hexagonal Sn5Ba (P6/mmm)
functional: MACE-MPA-0 (machine-learned potential)
mean atomic volume: 32.2 Å³/atom